DFT results

Within DFT (PBE), cubic LaAlO3 [Pm-3m] (remark: without LO-TO splitting) is found to have a maximum zone-center phonon frequency (no LO-TO splitting) of 639 cm-1.
Within B3LYP, PbTi$_{2}$SnO$_{6}$ [P4/mmm, tetragonal] is found to have a theoretical energy gap of 2.66 eV.